Calculated properties

Crystal & Symmetry & System & Method & Remark & Result \\
\hline
tetragonal La2Pd2In & P4/mbm, #127 & r2SCAN structure & r²SCAN & - & (ρ₀λ)_a, constant mean free path 18.1 ×10⁻¹⁶ Ω m²; resistivity–mean free path product for transport along c, constant-λ approximation 17.8 ×10⁻¹⁶ Ω m²; constant-mean-free-path ρλ (harmonic mean over the three principal axes) 18.0 ×10⁻¹⁶ Ω m² \\
orthorhombic LaNiSn & Pnma, #62 & r2SCAN structure, axes b < c < a & r²SCAN & - & (ρ₀λ)_a, constant mean free path 18.7 ×10⁻¹⁶ Ω m²; (ρ₀λ)_b, constant mean free path 21.4 ×10⁻¹⁶ Ω m²; resistivity–mean free path product for transport along c, constant-λ approximation 30.9 ×10⁻¹⁶ Ω m²; constant-mean-free-path ρλ (harmonic mean over the three principal axes) 22.6 ×10⁻¹⁶ Ω m² \\
tetragonal Zr9Ni11 & I4/m, #87 & r2SCAN structure & HSE06 & - & (ρ₀λ)_a, constant mean free path 28.4 ×10⁻¹⁶ Ω m²; resistivity–mean free path product for transport along c, constant-λ approximation 28.9 ×10⁻¹⁶ Ω m²; constant-mean-free-path ρλ (harmonic mean over the three principal axes) 28.6 ×10⁻¹⁶ Ω m² \\
tetragonal BaPdSi3 & I4mm, #107 & r2SCAN structure & r²SCAN & - & (ρ₀λ)_a, constant mean free path 13.0 ×10⁻¹⁶ Ω m²; resistivity–mean free path product for transport along c, constant-λ approximation 24.5 ×10⁻¹⁶ Ω m²; constant-mean-free-path ρλ (harmonic mean over the three principal axes) 15.4 ×10⁻¹⁶ Ω m² \\
shandite-type Rh3Pb2S2 & - & r2SCAN structure & r²SCAN+SOC & - & (ρ₀λ)_a, constant mean free path 21.3 ×10⁻¹⁶ Ω m²; resistivity–mean free path product for transport along c, constant-λ approximation 25.4 ×10⁻¹⁶ Ω m²; constant-mean-free-path ρλ (harmonic mean over the three principal axes) 22.5 ×10⁻¹⁶ Ω m² \\
fcc Ag & - & r2SCAN structure & r²SCAN+SOC & - & resistivity–mean free path product, constant-λ approximation 8.52 ×10⁻¹⁶ Ω m² \\
orthorhombic AuTe2I & Pmma, #51 & r2SCAN structure, axes b < c < a & HSE06 & without dispersion, so weakly bound layers or chains may lie too far apart; its Fermi surface is small, so slight doping could change this greatly & (ρ₀λ)_a, constant mean free path 786 ×10⁻¹⁶ Ω m²; (ρ₀λ)_b, constant mean free path 256 ×10⁻¹⁶ Ω m²; resistivity–mean free path product for transport along c, constant-λ approximation 536 ×10⁻¹⁶ Ω m²; constant-mean-free-path ρλ (harmonic mean over the three principal axes) 426 ×10⁻¹⁶ Ω m² \\
D022 Al3Ti & - & r2SCAN structure & GGA-PBEsol & - & (ρ₀λ)_a, constant mean free path 14.1 ×10⁻¹⁶ Ω m²; resistivity–mean free path product for transport along c, constant-λ approximation 15.1 ×10⁻¹⁶ Ω m²; constant-mean-free-path ρλ (harmonic mean over the three principal axes) 14.4 ×10⁻¹⁶ Ω m² \\
A15 Nb3Al & Pm-3n, #223 & - & HSE06 & not checked against measurements; the lattice has imaginary phonons at 295 K in one or more functionals; this method has a lower state, which isn't used & resistivity–mean free path product, constant-λ approximation 7.52 ×10⁻¹⁶ Ω m² \\
orthorhombic Al6Re & Cmcm, #63 & - & HSE06 & not checked against measurements & (ρ₀λ)_a, constant mean free path 56.2 ×10⁻¹⁶ Ω m²; (ρ₀λ)_b, constant mean free path 27.5 ×10⁻¹⁶ Ω m²; resistivity–mean free path product for transport along c, constant-λ approximation 21.6 ×10⁻¹⁶ Ω m²; (ρ₀λ)_avg, average over transport directions, constant mean free path 29.9 ×10⁻¹⁶ Ω m² \\
cubic LiRh2Ge & Fm-3m, #225 & r2SCAN structure & GGA-PBEsol & - & resistivity–mean free path product, constant-λ approximation 11.0 ×10⁻¹⁶ Ω m² \\
orthorhombic LaTe3 & Cmcm, #63 & r2SCAN structure, axes a < c < b & r²SCAN+SOC & without dispersion, so weakly bound layers or chains may lie too far apart & (ρ₀λ)_a, constant mean free path 15.1 ×10⁻¹⁶ Ω m²; (ρ₀λ)_b, constant mean free path 6670 ×10⁻¹⁶ Ω m²; resistivity–mean free path product for transport along c, constant-λ approximation 15.1 ×10⁻¹⁶ Ω m²; constant-mean-free-path ρλ (harmonic mean over the three principal axes) 22.6 ×10⁻¹⁶ Ω m² \\
tetragonal Mg2Rh5GeB2 & P4/mbm, #127 & r2SCAN structure & GGA-PBEsol & - & (ρ₀λ)_a, constant mean free path 35.6 ×10⁻¹⁶ Ω m²; resistivity–mean free path product for transport along c, constant-λ approximation 22.6 ×10⁻¹⁶ Ω m²; constant-mean-free-path ρλ (harmonic mean over the three principal axes) 29.9 ×10⁻¹⁶ Ω m² \\
rhombohedral Sn4P3 & R-3m, #166 & r2SCAN structure & r²SCAN & - & (ρ₀λ)_a, constant mean free path 17.1 ×10⁻¹⁶ Ω m²; resistivity–mean free path product for transport along c, constant-λ approximation 31.7 ×10⁻¹⁶ Ω m²; constant-mean-free-path ρλ (harmonic mean over the three principal axes) 20.2 ×10⁻¹⁶ Ω m² \\
cubic ScAu & Pm-3m, #221 & r2SCAN structure & HSE06 & the lattice has imaginary phonons at 295 K in one or more functionals & resistivity–mean free path product, constant-λ approximation 9.27 ×10⁻¹⁶ Ω m² \\
CrB-type ZrSi & - & r2SCAN structure, axes c < a < b & r²SCAN+SOC & - & (ρ₀λ)_a, constant mean free path 26.6 ×10⁻¹⁶ Ω m²; (ρ₀λ)_b, constant mean free path 24.0 ×10⁻¹⁶ Ω m²; resistivity–mean free path product for transport along c, constant-λ approximation 21.2 ×10⁻¹⁶ Ω m²; constant-mean-free-path ρλ (harmonic mean over the three principal axes) 23.7 ×10⁻¹⁶ Ω m² \\
orthorhombic YPdSi & Pmmn, #59 & r2SCAN structure, axes a < c < b & r²SCAN+SOC & - & (ρ₀λ)_a, constant mean free path 17.2 ×10⁻¹⁶ Ω m²; (ρ₀λ)_b, constant mean free path 29.6 ×10⁻¹⁶ Ω m²; resistivity–mean free path product for transport along c, constant-λ approximation 43.3 ×10⁻¹⁶ Ω m²; constant-mean-free-path ρλ (harmonic mean over the three principal axes) 26.1 ×10⁻¹⁶ Ω m² \\
rock-salt NbC & Fm-3m & - & LAK & not checked against measurements & resistivity–mean free path product, constant-λ approximation 7.15 ×10⁻¹⁶ Ω m² \\
tetragonal Ru2Al3 & I4/mmm, #139 & r2SCAN structure & HSE06 & - & (ρ₀λ)_a, constant mean free path 14.0 ×10⁻¹⁶ Ω m²; resistivity–mean free path product for transport along c, constant-λ approximation 31.9 ×10⁻¹⁶ Ω m²; constant-mean-free-path ρλ (harmonic mean over the three principal axes) 17.2 ×10⁻¹⁶ Ω m² \\
SrGa2H2 & P-3m1 & r2SCAN structure & LAK & its Fermi surface is small, so slight doping could change this greatly & (ρ₀λ)_a, constant mean free path 184 ×10⁻¹⁶ Ω m²; resistivity–mean free path product for transport along c, constant-λ approximation 236 ×10⁻¹⁶ Ω m²; constant-mean-free-path ρλ (harmonic mean over the three principal axes) 199 ×10⁻¹⁶ Ω m² \\
tetragonal Lu2Pd2In & P4/mbm, #127 & r2SCAN structure & r²SCAN+SOC & - & (ρ₀λ)_a, constant mean free path 24.0 ×10⁻¹⁶ Ω m²; resistivity–mean free path product for transport along c, constant-λ approximation 15.2 ×10⁻¹⁶ Ω m²; constant-mean-free-path ρλ (harmonic mean over the three principal axes) 20.1 ×10⁻¹⁶ Ω m² \\
hexagonal ScPdGe & P-62m, #189 & r2SCAN structure & r²SCAN & - & (ρ₀λ)_a, constant mean free path 18.4 ×10⁻¹⁶ Ω m²; resistivity–mean free path product for transport along c, constant-λ approximation 10.4 ×10⁻¹⁶ Ω m²; constant-mean-free-path ρλ (harmonic mean over the three principal axes) 14.6 ×10⁻¹⁶ Ω m² \\
LuPdIn & P-62m & - & RPBE & not checked against measurements & (ρ₀λ)_a, constant mean free path 21.9 ×10⁻¹⁶ Ω m²; resistivity–mean free path product for transport along c, constant-λ approximation 9.72 ×10⁻¹⁶ Ω m²; (ρ₀λ)_avg, average over transport directions, constant mean free path 15.4 ×10⁻¹⁶ Ω m² \\
cubic La3AlC & Pm-3m, #221 & r2SCAN structure & GGA-PBEsol & - & resistivity–mean free path product, constant-λ approximation 22.7 ×10⁻¹⁶ Ω m² \\
hexagonal ScIr3B4 & P63/m, #176 & r2SCAN structure & GGA-PBEsol & - & (ρ₀λ)_a, constant mean free path 62.5 ×10⁻¹⁶ Ω m²; resistivity–mean free path product for transport along c, constant-λ approximation 40.9 ×10⁻¹⁶ Ω m²; constant-mean-free-path ρλ (harmonic mean over the three principal axes) 53.1 ×10⁻¹⁶ Ω m² \\
orthorhombic LuNiGa2 & Cmcm, #63 & r2SCAN structure, axes a < c < b & r²SCAN+SOC & - & (ρ₀λ)_a, constant mean free path 11.6 ×10⁻¹⁶ Ω m²; (ρ₀λ)_b, constant mean free path 19.9 ×10⁻¹⁶ Ω m²; resistivity–mean free path product for transport along c, constant-λ approximation 22.4 ×10⁻¹⁶ Ω m²; constant-mean-free-path ρλ (harmonic mean over the three principal axes) 16.6 ×10⁻¹⁶ Ω m² \\
B20 CoSi & P213, #198 & - & HSE06 & not checked against measurements; this method has a lower state, which isn't used & resistivity–mean free path product, constant-λ approximation 322 ×10⁻¹⁶ Ω m² \\
K2Cu5Te5 & Cmcm & r2SCAN structure, axes a < b < c & r²SCAN+SOC & without dispersion, so weakly bound layers or chains may lie too far apart & (ρ₀λ)_a, constant mean free path 18.7 ×10⁻¹⁶ Ω m²; (ρ₀λ)_b, constant mean free path 2730 ×10⁻¹⁶ Ω m²; resistivity–mean free path product for transport along c, constant-λ approximation 190 ×10⁻¹⁶ Ω m²; constant-mean-free-path ρλ (harmonic mean over the three principal axes) 50.8 ×10⁻¹⁶ Ω m² \\
LuPt & Pnma & r2SCAN structure, axes b < c < a & HSE06 & - & (ρ₀λ)_a, constant mean free path 14.9 ×10⁻¹⁶ Ω m²; (ρ₀λ)_b, constant mean free path 11.5 ×10⁻¹⁶ Ω m²; resistivity–mean free path product for transport along c, constant-λ approximation 22.6 ×10⁻¹⁶ Ω m²; constant-mean-free-path ρλ (harmonic mean over the three principal axes) 15.1 ×10⁻¹⁶ Ω m² \\
cubic Laves phase Al2Lu & Fd-3m & r2SCAN structure & GGA-PBEsol & - & resistivity–mean free path product, constant-λ approximation 13.9 ×10⁻¹⁶ Ω m² \\
hexagonal SrPt3Al2 & P6/mmm, #191 & r2SCAN structure & GGA-PBEsol & - & (ρ₀λ)_a, constant mean free path 35.4 ×10⁻¹⁶ Ω m²; resistivity–mean free path product for transport along c, constant-λ approximation 7.52 ×10⁻¹⁶ Ω m²; constant-mean-free-path ρλ (harmonic mean over the three principal axes) 15.8 ×10⁻¹⁶ Ω m² \\
orthorhombic Au2Ga & Cmc21, #36 & r2SCAN structure, axes a < c < b & LAK & - & (ρ₀λ)_a, constant mean free path 23.0 ×10⁻¹⁶ Ω m²; (ρ₀λ)_b, constant mean free path 25.1 ×10⁻¹⁶ Ω m²; resistivity–mean free path product for transport along c, constant-λ approximation 27.0 ×10⁻¹⁶ Ω m²; constant-mean-free-path ρλ (harmonic mean over the three principal axes) 24.9 ×10⁻¹⁶ Ω m² \\